Crystal, Symmetry, Case, Functional, Remark, Result
Cd5MgSe2Te4, "P3m1, trigonal", "neutral Se-site vacancy (site 1 of 2), supercell of 36 atoms", DSH, -, theoretical widest gap in the density of states around E_F 1.783 eV; theoretical occupied-unoccupied gap 1.783 eV
Ta3Ru, Fm-3m, "Fe substituting for Ru, 1 in 8", r²SCAN, -, cell length a 6.417 angstrom; average distance from the impurity site to the 8 nearest atoms 2.759 angstrom; change in average atomic volume -0.526 %
super-Cmcm InSb, -, "substitutional Ir impurity at the In site (site 1 of 2), 1/12 substitution", MACE-MPA-0 (machine-learned potential), -, substitution energy E_sub 0.62 eV
Ge15SbS2Se12Te2, "Cm, monoclinic", -, TM, -, theoretical widest gap in the density of states around E_F 0.608 eV; theoretical occupied-unoccupied gap 0.000 eV
Sn4AuSb, "C2/c, monoclinic", -, PBEsol, -, cell length a 6.015 angstrom; lattice constant b 17.37 angstrom; lattice constant c 5.876 angstrom; density ρ 8.585 g cm⁻³; mean nearest-neighbour (NN) spacing 2.845 angstrom; β (conventional cell) 90.03 deg
Pb5STe2Se2, "Imm2, orthorhombic", -, BLYP, doubtful: the cell and its end members may not have kept one structure, mixing energy relative to Pb5SSe4 and Pb5STe4 in the Immm structure 11.05 meV per atom
Cu2LuO4, "I4_1/a, tetragonal", -, PBEsol, -, magnetization M 0.12 μ_B/atom
AlB2-type TaB2, "P6/mmm, hexagonal", "substitutional Ti impurity at the Ta site, 1/8 substitution", r²SCAN, -, cell length a 3.087 angstrom; lattice constant c 3.297 angstrom; average distance from the impurity site to the 12 nearest atoms 2.410 angstrom; change in average atomic volume -0.819 %